- Ca2FeNbO6 [P21/c]: r2SCAN+U magnetization M 0.00 Bohr magnetons per atom
- La3MnO24ReW5 [P1]: r2SCAN meta-GGA (remark: the magnetic order is undecided) magnetization M 0.15 Bohr magnetons per atom
- LuScC [R3m]: r2SCAN+D4 (remark: the magnetic order is undecided) magnetization M 0.07 Bohr magnetons per atom
- NbGa2 [Fddd]: r2SCAN meta-GGA magnetization M 0.00 Bohr magnetons per atom
- O3Sc2 [C2/m]: r2SCAN meta-GGA magnetization M 0.00 Bohr magnetons per atom
- pyroxene CaGe2O6Zn: r2SCAN meta-GGA magnetization M 0.00 Bohr magnetons per atom
- Ge2HfO6 [C2/c]: HSE06 hybrid DFT magnetization M 0.00 Bohr magnetons per atom
- Cd16PdTe16 [I-43m]: r2SCAN meta-GGA magnetization M 0.00 Bohr magnetons per atom
- La2O7Sc3 [C2/m]: r2SCAN meta-GGA magnetization M 0.00 Bohr magnetons per atom
- CuPt-ordered In0.5Ga0.5As: r2SCAN meta-GGA magnetization M 0.00 Bohr magnetons per atom
- N4Si2Ti [P-3m1]: r2SCAN meta-GGA magnetization M 0.00 Bohr magnetons per atom
- C3Lu2Y2 [I-4]: r2SCAN+rVV10 magnetization M 0.00 Bohr magnetons per atom
- Ag4Ga4Mg7PbSe16 [P-4]: r2SCAN meta-GGA magnetization M 0.00 Bohr magnetons per atom
- GdO48Sn22Ta [Cmm2]: r2SCANh (remark: the magnetic order is undecided) magnetization M 0.10 Bohr magnetons per atom
- Ag14Ga7In6O28Tl [P-3]: r2SCANh magnetization M 0.00 Bohr magnetons per atom
- Rb2Sr2Ca5 [P4/nmm]: r2SCAN+rVV10 (remark: the magnetic order is undecided) magnetization M 0.06 Bohr magnetons per atom